At the DFT (r2SCAN) level, a Ga atom (bonded to 4 O; 3.29 Å from the defect) at an O vacancy (charge 0; the missing O was bonded to 1 In and 2 Zn; nearest metals In at 1.7 Å, Zn at 1.7 Å, Zn at 2.9 Å, Ga at 3.1 Å and Ga at 3.3 Å) in low-density a-InGaZnO4 (ρ = 5.24 g/cm³) (remark: not checked against measurements; a learned potential made the glass; with the core hole its sign may differ) shows an initial-state contribution to the Ga 1s binding energy shift from the average over Ga atoms in the defect-free film of -0.20 eV and an initial-state contribution to the Ga 1s binding energy shift, referenced to the same atom with no defect present of 0.15 eV.